DFT results

[r2SCAN+rVV10] amorphous Si3N4 with 4.3 NH2 and 4.3 NH per nm², etch step (*N)3SiF + HF(g) + H2O(g) → (*N)2SiF2 + *NH + H2O(g) (HF breaking the Si-N back bond, with H2O as the proton's relay), one Si at the site coordinated before the step to F at 1.59 Å and N at 1.73, 1.76 and 1.78 Å, 1.16 nm² simulation cell (remark: one patch of a glass that a learned potential made; one site of one small amorphous model; the surface is metastable, as it has a lower form): Si-F distance at the transition state (a bond that the reaction forms) = 2.29 Å, O-H distance at the transition state (a bond that the reaction forms) = 1.02 Å, N-H distance at the transition state (a bond that the reaction forms) = 1.05 Å, F-H distance at the transition state (a bond that the reaction breaks) = 1.49 Å, O-H distance at the transition state (a bond that the reaction breaks) = 1.71 Å, Si-N distance at the transition state (a bond that the reaction breaks) = 1.87 Å